Computed values

We ran r2SCAN+rVV10 shifted to the HSE06 gap on C6H16I4N2Pb (P21/c, monoclinic) and found that its RI (589 nm, ⊥ bc plane) is 2.02, its index of refraction for c-polarized light (589 nm) is 2.12 and its refractive index nb at 589 nm is 2.14.
We ran r2SCAN+rVV10 shifted to the HSE06 gap on In2S5 (Cc) and found that its RI (589 nm, ⊥ bc plane) is 2.67, its index of refraction for c-polarized light (589 nm) is 2.95 and its refractive index nb at 589 nm is 2.96.